Computed values

* Cr1 O5 Sr1 V1 (space group C2/c): r2SCAN+U (remark: elastically unstable) crystal density 4.37 g/cm^3
* C1 La2 Ru1 Zn1 (space group P4/mmm): r²SCAN spectral width of the indefinite-permittivity range 0.00 eV, mean imaginary dielectric constant ε₂ due to interband transitions at wavelengths of 800 to 2500 nm 32